First-principles data

AlGa₄Sb₅ in I4̄m2 by r2SCAN → computed widest gap near the Fermi level 0.639 eV, computed gap between filled and empty levels 0.639 eV; vs experiment: Al0.2Ga0.8Sb (alloy, F-43m): band gap = 0.94 eV (300 K, cast ingot, p-type 8.6e17 to 2.8e18 cm-3, optical)
Al₅Co₂Ti in P2/m by r2SCAN+rVV10 → computed band gap 0.0 eV